[HSE06, as a correction to r2SCAN+rVV10] RbNdTe4 (P4/nbm), (001) surface (remark: 4f levels left out): IP (HSE06) = 1.69 eV, HSE06 electron affinity of the most stable surface = 0.91 eV
[HSE06, as a correction to r2SCAN+rVV10] YMoB₄ (Pbam), (211)-oriented surface: IP (HSE06) = 4.37 eV, HSE06 electron affinity of the most stable surface = 3.84 eV